DFT results

cubic Mn3GeC [Pm-3m] by DFT-LDA → total magnetic moment per atom 0.65 μB/atom
orthorhombic LaCrO3 [Pnma], ↑↓↑↓ spin stacking of (010) planes by HSE06 hybrid DFT → total magnetic moment per atom 0.00 μB/atom
orthorhombic FeCoNi2 [Pmm2], (010)-plane biaxial strain: +0.8% by DFT (PBEsol) → total magnetic moment per atom 1.39 μB/atom
cubic Y2Mn2S7 [Fd-3m], ↑↓↑↓ spin stacking of (001) planes by DFT (PBEsol) → total magnetic moment per atom 0.00 μB/atom
monoclinic FeNi7 [C2/m] by DFT (PBE) → total magnetic moment per atom 0.89 μB/atom
orthorhombic BaMn4InO7 [Cmc2_1] by r2SCAN meta-GGA → total magnetic moment per atom 0.01 μB/atom
rhombohedral NiO [R-3m] by TASK → total magnetic moment per atom 0.00 μB/atom
CrTaS4 [Cmmm], -0.75% uniaxial strain along [010] by DFT (PBEsol) → total magnetic moment per atom 0.44 μB/atom
orthorhombic VNbO4 [Cmmm] by DFT (PBEsol) → total magnetic moment per atom 0.30 μB/atom
tetragonal Ba3Fe2O5Se [P4/mmm], keeping the Ba3Fe2O5Te lattice by r2SCAN+rVV10 → total magnetic moment per atom 0.85 μB/atom
CaMn2SbBi [P3m1] by optB88-vdW → total magnetic moment per atom 0.00 μB/atom
rhombohedral AgTiS2 [R3m], keeping the AgZrS2 lattice by DFT (PBEsol) → total magnetic moment per atom 0.05 μB/atom